Calculated properties

With HSE06 hybrid DFT, we obtain for the (11-20) face of BaCeN2 in P6_3/mmc, No. 194 (t_film = 7.3 Å) an E_surf of 0.62 J/m². With DFT (PBEsol), we obtain for the (11-20) surface of Cd2Zn3S2Se3 in R3m (4.0 Å film) an E_surf of 0.31 J/m². With DFT-LDA, we obtain for the (100) face of MgCo2B2 in I4/mmm, No. 139 (t_film = 5.1 Å) (remark: doubtful: it includes the strain energy of another functional's geometry) an E_surf of 2.98 J/m². Calculations on the (11-20) face of RhPd in P3m1, No. 156 (t_film = 5.4 Å) with HSE06 hybrid DFT (remark: doubtful: it includes the strain energy of another functional's geometry) yield an E_surf of 1.99 J/m².